Simulation summary

compound  symmetry  case  theory  result
murdochite-type MnMg$_{6}$O$_{8}$  -  -  PBEsol+DMFT  long-time d-shell moment in the paramagnet (maximum over sites) 2.992 μ_B; max. instantaneous d moment 3.191 μ_B
PtRhGe  F-43m  neutral Rh$_{\mathrm{Ge}}$, periodic cell with 24 atoms  PBEsol+DMFT  long-time d-shell moment in the paramagnet (maximum over sites) 0.210 μ_B; max. instantaneous d moment 1.290 μ_B
WTaTi (11-20)  P3m1  4.5 Å thick layer  PBEsol+DMFT  long-time d-shell moment in the paramagnet (maximum over sites) 0.227 μ_B; max. instantaneous d moment 1.624 μ_B; ratio of the quasiparticle effective mass to the band mass 1.098
FeAlSi  I4mm  neutral Fe-on-Al antisite, 27-atom cell  PBEsol+DMFT  long-time d-shell moment in the paramagnet (maximum over sites) 1.660 μ_B; max. instantaneous d moment 2.117 μ_B